When an ordered alloy with Mn substituting for 1 of 8 In atoms in InP (F-43m) (In7MnP8 (F-43m), uncharged cell) is calculated with RPBE, the lattice constant a_avg expressed for the parent unit cell is 5.956 Å.

When the reaction Ni(cyclo[CCHCHCHCH])(CH2CHCH2)* → Ni(CH2CHCH2)* + cyclo[CCHCHCHCH]* on Ni/Si-terminated NiSi(010) (axes b < a < c) is calculated with harmonic transition-state theory on optB88-vdW//rev-vdW-DF2 (remark: the same calculation in rev-vdW-DF2 missed its lab check on barriers), the log10 of the reverse rate constant in s⁻¹ at 300 °C, per site at unit coverages is 2.7.

We ran HSE06 on interstitial Fe near the interface of SiO2 on Si(001) (model 2) (1.5 Å into the Si from interface 1, bonded to 4 O at charge +2, bonded to 6 Si at charge -2) (remark: one site in one model; one charge is only metastable; includes a wider rearrangement of the stack; its rebonding leaves an atom further out short of a bond; the defect moves or rebonds away from this site) and found that its (-1/-2) charge transition level above the Si VBM is 2.00 eV, its (-1/-2) charge transition level below the CBM of Si is -0.87 eV, its (-1/-2) charge transition level above the VBM of amorphous SiO2 is 5.76 eV and its CTL (-1/-2) depth below the a-SiO2 CBM is 1.72 eV.

We ran r²SCAN+rVV10 on the reaction AsH3(g) → AsH2* + H* (dissociative adsorption) at the two atoms of one dimer (bare As and bare As) on clean AlAs(001) with a c(4×4)β surface reconstruction (dimer at the middle position of its block, surface cell of 1.28 nm²) and found that its ZPVE correction to ΔE‡ referenced to the adsorbed reactants is -0.06 eV, its ΔE_ZPE of the TS, referenced to infinitely separated reactants is -0.04 eV and its change in zero-point energy upon adsorption, before any reaction is 0.03 eV.

When one Cl atom replacing one O atom in amorphous In-Ga oxide (In:Ga atomic ratio 2:1) (averaged over sites) is calculated with HSE06 + transition-state theory with r²SCAN prefactors (remark: a learned potential made the glass; not checked against measurements; a lower hop is often missed; one hop doesn't show how mobile it is), the log10 of the lowest-barrier Cl jump rate, s⁻¹, charge state +1, T = 100 °C is -9.3, the log10 of the lowest-barrier Cl jump rate, s⁻¹, charge state +1, T = 250 °C is -3.0 and the log10 of the lowest-barrier Cl jump rate, s⁻¹, charge state +1, T = 400 °C is 0.6.

When the reaction [Co(H2O)6]³⁺ + C3H3N2⁻ ⇌ [Co(C3H4N2)(OH)(H2O)4]²⁺ + H2O in aqueous solution (ligand, in any protonation state: imidazole) is calculated with PBE0-D3(BJ)/SMD//B3LYP-D4 with no outer waters (remark: the same calculation in ωB97M-V/SMD missed its lab check; the method's mean absolute error on like measurements is 10.0 log units), the lg K for complex formation at 25 °C is 33.8.

When the Sb primary knock-on atom (PKA) in Sb2Te3 (tetradymite, 140-atom cell, T = 0 K, lattice relaxed with r2SCAN+rVV10, knock-on atom with 6 Te neighbours, launched along [-0.49 -0.51 1 -0.26], 24° from pointing straight at a bonded neighbour, 1.3 Å miss distance from the Te atom 2.9 Å ahead, one MD trajectory, recoil energy 13.1 eV) is calculated with r²SCAN molecular dynamics (remark: there may be one vacancy fewer), the residual Sb vacancy count is 2 and the residual Te vacancy count is 0.00.

When hydrogen at an interstitial site near the junction of monoclinic-phase ZrO2(001) and amorphous SiO2 (distance to interface 1 = 0.7 Å, in a-SiO2, CN(O) = 1 at q = +1, CN(Si) = 1 at q = -1) is calculated with HISS (remark: one site in one model; its depth differs with its charge; the same calculation in HSE06 missed its lab check), the U_eff = E(q+1) + E(q−1) − 2E(q) at q = 0 is -4.26 eV.